Calculated properties

aluminum in place of an tungsten atom in amorphous W64B20N16, averaged over the different sites by PBEsol on r²SCAN geometries (remark: not checked against measurements; a learned potential made the glass; other atoms move most in some hops; only 2 sites gave a value; sites were chosen for an easy hop of the host's atom) → vacancy-hop activation energy relative to W self-diffusion (migration barrier difference minus binding energy) -0.74 eV
O_i close to the Si(110)–SiO2 boundary, 3.2 Å into the amorphous SiO2 from interface 1, bonded to 2 Si at charge 0, bonded to 1 H + 1 Si at charge -2, Fermi level at the VBM of Si, against O2 molecules by HISS (remark: one site in one model; its rebonding leaves an atom further out short of a bond; the defect moves or rebonds away from this site; not converged with the cell's size; not checked against measurements) → formation energy (q = -2) 1.30 eV
polar orthorhombic (Pca21) Hf0.5Zr0.5O2 with Se on 3.12% of the anion sites, unstressed, one Hf16Zr16O62Se2 SQS, uniform polarization inversion, SA-type oxygen displacement across the cation planes, Pbcm structure on the path by HSE06 on r²SCAN+rVV10 geometries → computed bandgap energy (at the transition state) 3.26 eV
a regular Si-O bond near the interface of HfSiO4 on Si(001), 0.1 Å into the Si from interface 1, the upper (001) face of Si against HfSiO4, total charge 0, reaction: Si-O + HF → Si-F + H-O by HISS (remark: one path at one site in one model; an end point may not be fully relaxed; not checked against measurements) → reaction energy 1.59 eV
otherwise Cl-covered Si(001)-2×1, reaction C2H2(g) → C2H2* (addition to dangling bonds; one C atom bonds to each site) at the two atoms of one dimer (bare Si and bare Si), 2.36 nm² cell by RPBE//r²SCAN+rVV10 (remark: r2SCAN+rVV10 missed its lab check on barriers) → intrinsic activation energy (adsorbed state to transition state) -0.01 eV, saddle-point energy relative to the reactant asymptote -0.18 eV, reverse activation barrier Ea,r 2.38 eV
(0001)-oriented β-Si3N4 with 6.0 NH2 and 6.0 NH surface species per nm², band of the scissor of NH2 bonded to Si (2 modes per cell) at the reacting site after the step N-H* + Mo(NtBu)2(NMe2)2 → N-Mo(NtBu)2(NMe2)* + HNMe2, 1.5 nm² surface cell by r²SCAN+rVV10 (remark: such values missed their lab check in r2SCAN+rVV10; the product may have lower forms) → ν̃_harm of the band's lowest-wavenumber component 1531 cm⁻¹, upper end of the band's harmonic frequency range 1535 cm⁻¹
baddeleyite-type HfO2, Zr-Cu pair (Zr_Hf–Cu_i), charge +1, atom: O with 1 Cu at 1.97 Å, 2 Hf at 2.14 to 2.16 Å and 1 Zr at 2.15 Å, 2.0 Å from the defect by HSE06 ΔSCF on r²SCAN geometries (remark: such values missed their lab check) → ΔEB(O 1s) relative to the same site in the perfect lattice 0.59 eV, O 1s binding energy minus its site-averaged value in the defect-free lattice 0.33 eV
the gas-phase dissociative electron attachment e⁻ + GeF4(OH2) → GeF4⁻ + H2O by CCSD(T)//ωB97X-D3(BJ) (remark: not checked against measurements) → thermochemical onset at 0 K -0.98 eV
N_i close to the Si(001)–Si4O5N2 boundary, 1.5 Å deep on the Si side of interface 2, 3 Si bonds for q = +1, 2 Si bonds for q = -1, EF = E_VBM(Si), μ from N2 molecules by HSE06 (remark: one site in one model; includes a wider rearrangement of the stack; its rebonding leaves an atom further out short of a bond; not checked against measurements) → formation energy (q = 0) 0.05 eV
wurtzite GaN [P63mc, no. 186], As-N pair (As_N–N_i), spin magnetic moments of 0 and 1 μB in charge states +3 and +2, respectively by HSE06 (remark: it has rearranged away from the named sites; one charge is never the lowest (negative U); such values missed their lab check) → relaxation energy in charge state +3, from the equilibrium geometry of charge state +2 1.62 eV
alpha-quartz SiO2 [P3221], F on O's site next to Mg on Si's site, net spin 0 μB at charge +1 and 1 μB at charge 0 by HISS (remark: it has rearranged away from the named sites; a lower electronic state was found; one vibration describes it poorly; such values missed their lab check) → SHR in charge state +1, from the geometry of charge state 0 61, accepting-mode phonon energy ħΩ for charge state +1, along the +1/0 configuration coordinate 54 meV, SHR in charge state 0, from the geometry of charge state +1 210, accepting-mode phonon energy ħΩ for charge state 0, along the +1/0 configuration coordinate 28 meV
reaction Hf(NH2)CpCl2* → Hf(NH2)CpCl* + Cl* on Hf/N-terminated HfN(100) by RPBE//rev-vdW-DF2 → energy barrier for the surface reaction from the adsorbed initial state 0.29 eV
an S vacancy with added 2 F near the interface of amorphous HfO2 on monolayer WS2, 1.5 Å into the monolayer WS2 from interface 1 by HSE06+D3(BJ) (remark: one site in one model; one charge is only metastable; a nearby site is lower; a lower state of another sort isn't counted; includes a wider rearrangement of the stack; this method missed its lab check) → -2/-3 transition energy above the valence-band top of single-layer WS2 2.43 eV
reaction H2* → 2 H* on Si-terminated PtSi(011) (axes b < a < c) precovered with 15.8 Si per nm², supercell area of 1.58 nm² by harmonic transition-state theory on optB88-vdW//rev-vdW-DF2 (remark: the same calculation in rev-vdW-DF2 missed its lab check on clean surfaces' barriers; the surface itself rearranges; the layer rearranges into a lower form than its reference; an adsorbed state may be short-lived; the search may have missed a lower arrangement of the layer) → log10 of the reverse reaction rate per site in s⁻¹ at unit coverages and 300 °C -5.1
a free-standing (112) film of 8 cation layers cut from tetragonal (P42/nmc) Hf0.5Zr0.5O2, indexed on a 3.6 × 3.6 × 5.2 Å cell, Hf and Zr in alternate planes, with 1 × (O replaced by 2 F) on each face per 37 Å² cell by r²SCAN+rVV10 (remark: not checked against measurements; it may have no barrier to the lower form; only metastable) → layer-averaged cation Bader charge (cation layer 1, numbered from the side with the higher vacuum level) 2.68 e, layer-averaged cation Bader charge (cation layer 2, numbered from the side with the higher vacuum level) 2.66 e, layer-averaged cation Bader charge (cation layer 3, numbered from the side with the higher vacuum level) 2.68 e, layer-averaged cation Bader charge (cation layer 4, numbered from the side with the higher vacuum level) 2.68 e, layer-averaged cation Bader charge (cation layer 5, numbered from the side with the higher vacuum level) 2.67 e, layer-averaged cation Bader charge (cation layer 6, numbered from the side with the higher vacuum level) 2.69 e
first-order saddle point in the aqueous H3O⁺ acid hydrolysis of the Sn-O bond of the Sn(OH)3-OSn(OH)3 cluster modelling SnO2, 2 further explicit waters, etchant at 1 mol/L, hydrolysis; at this point: Sn-O breaks by ωB97M-V/SMD//B3LYP-D4 → WBI of the Sn–O bond to the leaving group 0.04
amorphous oxide with a metal composition of In:Ga:Zn = 2:1:1, Zn atom (neighbours O at 1.86, 1.94, 2.05 and 2.12 Å; nearest metal Zn at 2.71 Å; 2.72 Å from the defect) at an O vacancy (charge +2; the missing O was bonded to 2 In, 1 Ga and 1 Zn; nearest metals In at 2.1 Å, Ga at 2.4 Å, In at 2.7 Å, Zn at 2.7 Å and In at 3.5 Å) by r2SCAN (remark: not checked against measurements; a learned potential made the glass; without the cell's charged background, about 0.2 eV higher per unit of positive charge; with the core hole its sign may differ) → initial-state Zn 1s core-level binding energy shift relative to the Zn average in the defect-free film -0.05 eV, initial-state zinc 1s core-electron binding energy minus that of the same atom without the defect 0.41 eV
cubic C [Fd-3m, no. 227], substitutional Zn (Zn_C), spin magnetic moments of 3 and 2 μB in charge states +1 and 0, respectively by HISS (remark: the spin is unsure; such values missed their lab check) → free-to-bound emission linewidth at 0 K (electron capture in charge state +1) 0.28 eV, free-to-bound emission linewidth at 0 K (hole capture in charge state 0) 0.27 eV
amorphous InGaO_x (In/Ga = 2/1), O atom (bonded to 2 In and 1 Ga; 3.09 Å from the defect) at interstitial H (charge +1; as a hydroxyl; nearest metals Ga at 2.4 Å, In at 2.6 Å, Ga at 2.9 Å, In at 2.9 Å and In at 3.1 Å) by r2SCAN (remark: not checked against measurements; a learned potential made the glass; without the cell's charged background, about 0.2 eV higher per unit of positive charge; with the core hole its sign may differ) → initial-state O 1s core-level binding energy shift relative to the O average in the defect-free film -0.01 eV, initial-state oxygen 1s core-electron binding energy minus that of the same atom without the defect 0.20 eV
reaction Rh(MeCp)(chd)* + O* → Rh(MeCp)* + cyclo[CH(O)CHCH2CH2CHCH]* on Rh(100), chd: 1,3-cyclohexadiene by r²SCAN+rVV10//rev-vdW-DF2 (remark: the same calculation in rev-vdW-DF2 missed its lab check; an adsorbed state has a lower form, perhaps behind a barrier; the path may rise further; only an estimate, as no saddle converged) → ΔE‡ from the separately adsorbed reactants 0.65 eV
Si2H6* → SiH3SiH2* + H* on a NiSi(111) slab (Ni/Si-terminated) with a preadsorbed EtCp coverage of 1.9 nm⁻², supercell area of 1.54 nm² by rev-vdW-DF2 → silicon-hydrogen distance in the activated complex (bond being broken) 1.91 angstrom, transition-state imaginary-mode wavenumber with immobile slab atoms, sign dropped 127 cm⁻¹, net charge on the adsorbate at the saddle point (Bader partitioning) -0.43 e, zero-point energy contribution to the forward activation barrier -0.08 eV
a rearranged form of bare C54-TiSi2(001), after adsorbing 7.7 O per nm², 1.57 nm² cell by r²SCAN+rVV10 (remark: a rebuilt layer, which a real surface needn't reach) → mean net Bader charge before modification, lifted surface Si atoms bonded to 4 added O atoms -0.59 e, mean q_Bader(Si) after modification, lifted surface Si bonded to 4 added O atoms 3.32 e, mean bond length before surface treatment for the retained back bonds to titanium of a lifted surface silicon atom binding 4 added O 2.548 angstrom, average length of the intact Si–Ti back bonds after surface modification (lifted surface Si bonded to 4 added O) 2.600 angstrom
Ga7AlAs8 [F-43m], La on Al's site, an ordered alloy, in the growth that favours it most, with chemical potentials relative to the elements of -2.77 eV for La and -0.37 eV for Al by r²SCAN with HSE06 band edges (remark: not converged with the cell's size; not checked against measurements) → defect formation energy of the +2 charge state for EF at the valence band edge 3.33 eV, defect formation energy of the 0 charge state for EF at the valence band edge 2.97 eV, midgap formation energy 2.97 eV
the gas-phase ion-pair formation e⁻ + GaMe(NMe2)2 → GaMe(NMe2)⁻ + NMe2⁺ (rearranged) + e⁻ by r²SCAN-D4//ωB97X-D3(BJ) (remark: not checked against measurements) → thermochemical onset at 0 K 7.73 eV
gas-phase conversion of Rh(CH2CHCH2)3 to Rh(CH2CHCH2)2(CH3S) via protonolysis by CH3SH with release of CH3CHCH2 by ωB97X-D3(BJ) → ΔS_rxn at 298 K and 1 bar 25.5 J/(mol K), reaction zero-point energy change ΔE_ZPE 4.3 kJ mol⁻¹
amorphous InZnO_x (In/Zn = 2/1), H atom (neighbours Zn at 1.64 Å (which has 3 O), Zn at 1.75 Å (3 O); nearest O at 2.64 and 2.84 Å) at two interstitial H from a split H2 (charge 0; as one H on metal and a hydroxyl; the metals nearest to either H are Zn at 1.6 Å, Zn at 1.7 Å, In at 2.6 Å, Zn at 2.6 Å and In at 2.6 Å) by r2SCAN (remark: such values missed their lab check, which had only other elements; a learned potential made the glass) → ²H C_Q 0.058 MHz, quadrupolar asymmetry parameter ηQ 0.40
Mo(110), with half a layer of O in threefold hollows (2×1), one impact of a neutral 50 eV Ar atom, incident along the normal, on a line that passes 0.97 Å from Mo 0.1 Å below the top and 1.70 Å from Mo at the top, slab at 0 K by RPBE molecular dynamics (remark: not checked against measurements; one trajectory, not a mean) → N_broken, slab bonds still broken between remaining atoms after relaxing 3, new-bond count of the slab between retained atoms, after relaxing 3
amorphous InZnO_x (In/Zn = 1/1), Zn atom (bonded to 4 O and 1 H; to 5 O without the defect; 2.10 Å from the defect) at an O vacancy holding one H (charge -1; as H on metal; the missing O was bonded to 1 In and 3 Zn; nearest metals Zn at 2.2 Å, Zn at 2.2 Å, Zn at 2.2 Å, In at 2.3 Å and Zn at 2.7 Å) by r2SCAN (remark: such values missed their lab check; a learned potential made the glass; it may ionize in a larger cell; metals trap two of the electrons, and in HSE06 such forms are almost never as stable as charge +1; the sign means little, as η is near 1) → nuclear quadrupole coupling constant C_Q of ⁶⁷Zn -27.9 MHz, quadrupolar asymmetry parameter ηQ 0.93
Mg in place of one Ni atom 1.4 Å below the Al-terminated NiAl(100) surface by rev-vdW-DF2 → signed vertical distance of Mg above the clean slab's top atoms -0.89 angstrom, off-site relaxation distance of magnesium 0.47 angstrom, distance from the magnesium atom to its nearest aluminum neighbor 2.72 angstrom, distance from the magnesium atom to its nearest nickel neighbor 2.78 angstrom, Bader charge on Mg 1.45 e, largest atomic displacement in the host lattice 0.51 angstrom
fluorinated (111) surface of bixbyite Y2O3 with 3.1 bridging F atoms per nm², following adsorption of 1.0 HF per nm², removal of one surface atom as H2O(g), 1.94 nm² supercell by HSE06//r²SCAN+rVV10 (remark: not checked against measurements; an upper bound) → lowest-energy removal cost among the sites examined, any ligands taken off the surface 4.04 eV
polar orthorhombic (Pca21) HfO2 with N on 3.12% of the anion sites and compensating vacancies on 1.56% of the O sites, clamped to the polar phase's (001) plane at -2% biaxial strain, in its own lowest orientation, Hf32O61N2 cell by LDA (remark: not checked against measurements) → min(apc, bpc, cpc) 4.880 angstrom, intermediate-length cell edge in the pseudocubic setting 5.075 angstrom, maximum pseudocubic lattice parameter 5.202 angstrom
H_i defect in amorphous In-Mg oxide, cation ratio In:Mg = 5:1, sample #1 (145 atoms), Fermi level at the CBM, relative to ½H2 by r2SCAN (remark: a learned potential made the glass; the activation energy is too high, to judge by measurements on In-Ga-Zn oxides) → ΔEf(min) + ΔEm(long-range) for charge state +1 -0.16 eV